* c-boron nitride, under uniaxial strain of +3.6% in the [001] direction: PBEsol Voigt–Reuss–Hill shear modulus 370.0 GPa, isotropic Young's modulus in the Voigt–Reuss–Hill (VRH) scheme 822.6 GPa, E(ε) − E(0) 16.96 meV/atom, longitudinal stress in uniaxial tension (+) or compression (−) 26.09 GPa, Poisson's ratio ν_H in the Hill approximation 0.112; vs measured: BN (cubic, F-43m): Young's modulus = 909.05 GPa (298 K, isotropic aggregate average from single-crystal elastic constants); unstrained BN (cubic, F-43m): shear modulus = 409 GPa, Poisson's ratio = 0.12 (polycrystal, 298 K)
* TaNbC2 in P-3m1: PBE density of states within about 0.2 eV of the Fermi energy 0.469 states/eV per atom, mean Fermi velocity ⟨v_F⟩ 4.134 10⁵ m/s, direction-averaged Drude plasma frequency 4.571 eV, bare in-plane plasma frequency ω_p,ab 4.245 eV, bare c-axis plasma frequency ω_p,c 5.162 eV, direction-averaged ρλ 11.36 10⁻¹⁶ Ω m²
* rock-salt calcium monoselenide in Fm-3m: PET-OMAD-S (machine-learned potential) average volume per atom 25.3 Å3/atom
* ordered GaP0.5As0.5 in I-42d, fixed In2PAs cell: HSE06 calculated minimum direct band gap 0.215 eV; vs measured: GaP0.5As0.5 (alloy, F-43m): smallest direct gap = 2.04 eV (polycrystal, 1e+17 carriers per cm³, 300 K, electroreflectance)